Calculated properties

Within r2SCAN shifted to the HSE06 gap, CuOTeY (space group P4/nmm, no. 129) is found to have a n(E ⊥ c) at 589 nm of 3.10 and a refractive index along the c axis at 589 nm of 3.03.
Within DFT (r2SCAN), GeRh₄Zn₃ (space group I4/mmm, no. 139) is found to have a real part of the dielectric function at 633 nm of 3.1 and an imaginary part of the relative permittivity at 633 nm of 16.